{"formula": "HfO8Si2Ti", "sg": "Cmmm", "case": "superlattice with a 2 + 2 repeat", "xc": "DFT (PBE)", "average distance from Hf to its 6 nearest neighbors [Å]": 2.067}
{"formula": "HfMoO8V2", "sg": "C222", "case": "superlattice with a 1 + 1 repeat", "xc": "DFT (PBEsol)", "average distance from Hf to its 6 nearest neighbors [Å]": 2.051}